Computed values

Within r2SCAN+rVV10, a single Ir adatom on Si(111), with one H on each top Si atom (remark: it lies within the top layers, so is no ordinary adatom; may depend on the cell and k-mesh) is found to have a shortest adatom–Si bond length at the global-minimum site of 2.30 Å, a vertical adatom height in the most favourable adsorption site, referenced to the clean surface's outermost atom of -1.51 Å and an abs(ms) of the adatom from Hirshfeld partitioning, lowest-energy adsorption site of 0.00 Bohr magnetons.